Simulation summary

When BaAg<sub>2</sub>SnSe<sub>2</sub>S<sub>2</sub> (C2) is calculated with r2SCAN+rVV10, the per cent change in a-axis length for a unit-cell volume change of 1 per cent is 0.32, the Δb/b (%) per 1% ΔV/V is 0.46 and the percentage change in lattice constant c for a volume change of 1% is 0.04.
When La<sub>3</sub>CuSiS<sub>7</sub> (P6<sub>3</sub>) is calculated with r2SCAN meta-GGA, the per cent change in a-axis length for a unit-cell volume change of 1 per cent is 0.32 and the percentage change in lattice constant c for a volume change of 1% is 0.36.
When BaN2 (C2/c) is calculated with r2SCAN meta-GGA, the per cent change in a-axis length for a unit-cell volume change of 1 per cent is 0.35, the Δb/b (%) per 1% ΔV/V is 0.32 and the percentage change in lattice constant c for a volume change of 1% is 0.35.
When Zn<sub>2</sub>SnSiP<sub>4</sub> (I-4) is calculated with r2SCAN meta-GGA, the per cent change in a-axis length for a unit-cell volume change of 1 per cent is 0.34 and the percentage change in lattice constant c for a volume change of 1% is 0.31.
We ran r2SCAN+rVV10 on Bi<sub>3</sub>O<sub>2</sub>S<sub>3</sub> (I4/mmm) and found that its per cent change in a-axis length for a unit-cell volume change of 1 per cent is 0.21 and its percentage change in lattice constant c for a volume change of 1% is 0.57.
We ran r2SCAN meta-GGA on Ca2ZnGe2O7 (P-421m) and found that its per cent change in a-axis length for a unit-cell volume change of 1 per cent is 0.33 and its percentage change in lattice constant c for a volume change of 1% is 0.34.
When Al4SiC4 (P63mc) is calculated with r2SCAN meta-GGA, the per cent change in a-axis length for a unit-cell volume change of 1 per cent is 0.32 and the percentage change in lattice constant c for a volume change of 1% is 0.36.
We ran r2SCAN meta-GGA on Fe<sub>3</sub>Pt<sub>2</sub> (P4/mmm) and found that its per cent change in a-axis length for a unit-cell volume change of 1 per cent is 0.30 and its percentage change in lattice constant c for a volume change of 1% is 0.40.
When Ca<sub>2</sub>CuFeO<sub>3</sub>Se (P4/nmm) is calculated with r2SCAN meta-GGA, the per cent change in a-axis length for a unit-cell volume change of 1 per cent is 0.27 and the percentage change in lattice constant c for a volume change of 1% is 0.46.
We ran r2SCAN+rVV10 on nevskite (bismuth monoselenide) and found that its per cent change in a-axis length for a unit-cell volume change of 1 per cent is 0.13 and its percentage change in lattice constant c for a volume change of 1% is 0.74.
We ran r2SCAN meta-GGA on bismuth tungsten oxide (C2/m) and found that its per cent change in a-axis length for a unit-cell volume change of 1 per cent is 0.54, its Δb/b (%) per 1% ΔV/V is 0.09 and its percentage change in lattice constant c for a volume change of 1% is 0.41.
We ran r2SCAN meta-GGA on SnNb<sub>3</sub>S<sub>6</sub> (P6<sub>3</sub>/mcm) and found that its per cent change in a-axis length for a unit-cell volume change of 1 per cent is 0.24 and its percentage change in lattice constant c for a volume change of 1% is 0.52.
When GaAl<sub>2</sub>Sb<sub>3</sub> (Cc) is calculated with r2SCAN+rVV10, the per cent change in a-axis length for a unit-cell volume change of 1 per cent is 0.33, the Δb/b (%) per 1% ΔV/V is 0.34 and the percentage change in lattice constant c for a volume change of 1% is 0.33.
When CaTa4O11 (P6322) is calculated with r2SCAN meta-GGA, the per cent change in a-axis length for a unit-cell volume change of 1 per cent is 0.36 and the percentage change in lattice constant c for a volume change of 1% is 0.28.
We ran r2SCAN meta-GGA on Fe<sub>5</sub>Ga (Cmmm) and found that its per cent change in a-axis length for a unit-cell volume change of 1 per cent is 0.25, its Δb/b (%) per 1% ΔV/V is 0.24 and its percentage change in lattice constant c for a volume change of 1% is 0.51.
We ran r2SCAN+U on hexagonal TlNiF<sub>3</sub> and found that its per cent change in a-axis length for a unit-cell volume change of 1 per cent is 0.36 and its percentage change in lattice constant c for a volume change of 1% is 0.28.
When AgMg<sub>2</sub>GaSe<sub>4</sub> (I-42m) is calculated with r2SCAN+rVV10, the per cent change in a-axis length for a unit-cell volume change of 1 per cent is 0.28 and the percentage change in lattice constant c for a volume change of 1% is 0.44.
When NiAs-type AlP (P63/mmc) is calculated with r2SCAN meta-GGA, the per cent change in a-axis length for a unit-cell volume change of 1 per cent is 0.34 and the percentage change in lattice constant c for a volume change of 1% is 0.32.
We ran r2SCAN meta-GGA on NaGdO<sub>2</sub> (I4<sub>1</sub>/amd) and found that its per cent change in a-axis length for a unit-cell volume change of 1 per cent is 0.13 and its percentage change in lattice constant c for a volume change of 1% is 0.73.
We ran r2SCAN meta-GGA on Pd<sub>4</sub>Se (P-42<sub>1</sub>c) and found that its per cent change in a-axis length for a unit-cell volume change of 1 per cent is 0.32 and its percentage change in lattice constant c for a volume change of 1% is 0.37.
We ran r2SCAN meta-GGA on ScHf<sub>4</sub>N<sub>5</sub> (I4/m) and found that its per cent change in a-axis length for a unit-cell volume change of 1 per cent is 0.34 and its percentage change in lattice constant c for a volume change of 1% is 0.33.
When Ta3W (P4/mmm) is calculated with r2SCAN meta-GGA, the per cent change in a-axis length for a unit-cell volume change of 1 per cent is 0.33 and the percentage change in lattice constant c for a volume change of 1% is 0.34.
We ran r2SCAN meta-GGA on Pt2Mo-type VNi<sub>2</sub> (Immm) and found that its per cent change in a-axis length for a unit-cell volume change of 1 per cent is 0.39, its Δb/b (%) per 1% ΔV/V is 0.26 and its percentage change in lattice constant c for a volume change of 1% is 0.35.
We ran r2SCAN meta-GGA on LaCuO<sub>3</sub> (Ama2) and found that its per cent change in a-axis length for a unit-cell volume change of 1 per cent is 0.18, its Δb/b (%) per 1% ΔV/V is 0.32 and its percentage change in lattice constant c for a volume change of 1% is 0.50.
When MnAu<sub>4</sub> (I4/m) is calculated with r2SCAN meta-GGA, the per cent change in a-axis length for a unit-cell volume change of 1 per cent is 0.33 and the percentage change in lattice constant c for a volume change of 1% is 0.34.
When alpha-LiSiON is calculated with r2SCAN meta-GGA, the per cent change in a-axis length for a unit-cell volume change of 1 per cent is 0.28, the Δb/b (%) per 1% ΔV/V is 0.47 and the percentage change in lattice constant c for a volume change of 1% is 0.25.
When HfTeO5 (C2/c) is calculated with r2SCAN meta-GGA, the per cent change in a-axis length for a unit-cell volume change of 1 per cent is 0.30, the Δb/b (%) per 1% ΔV/V is 0.33 and the percentage change in lattice constant c for a volume change of 1% is 0.40.
We ran r2SCAN meta-GGA on BiCu<sub>3</sub>S<sub>4</sub> (I-42m) and found that its per cent change in a-axis length for a unit-cell volume change of 1 per cent is 0.32 and its percentage change in lattice constant c for a volume change of 1% is 0.37.
When V<sub>8</sub>N (P4<sub>2</sub>/mnm) is calculated with r2SCAN meta-GGA, the per cent change in a-axis length for a unit-cell volume change of 1 per cent is 0.34 and the percentage change in lattice constant c for a volume change of 1% is 0.32.
We ran r2SCAN meta-GGA on Cu<sub>2</sub>MoO<sub>5</sub> (C2/m) and found that its per cent change in a-axis length for a unit-cell volume change of 1 per cent is 0.27, its Δb/b (%) per 1% ΔV/V is 0.40 and its percentage change in lattice constant c for a volume change of 1% is 0.63.
We ran r2SCAN meta-GGA on MgGa4O7 (C2/c) and found that its per cent change in a-axis length for a unit-cell volume change of 1 per cent is 0.45, its Δb/b (%) per 1% ΔV/V is 0.29 and its percentage change in lattice constant c for a volume change of 1% is 0.27.
When perovskite YTiO<sub>3</sub> is calculated with r2SCAN+U, the per cent change in a-axis length for a unit-cell volume change of 1 per cent is 0.17, the Δb/b (%) per 1% ΔV/V is 0.45 and the percentage change in lattice constant c for a volume change of 1% is 0.38.